Calculations on a surface Ir atom (bonded to H and 9 Ir, and to Si of the adsorbate; 0.2 Å above the adsorbate-free surface's top heavy atom) beside reacted SiHMe3 (split into C3H9Si (on Ir) and H (on Ir)) on bare Ir(111) (coverage 0.98 per nm²) with RPBE ΔSCF on r2SCAN+rVV10 geometries (remark: its lab check passed, but had no case like this; other products may be lower) yield a core-level Ir 4f7/2 binding energy (from the Fermi level, calibrated to one measured line) of 60.42 eV and a core-level Ir 4f7/2 binding-energy shift (relative to the substrate's own line) of -0.39 eV.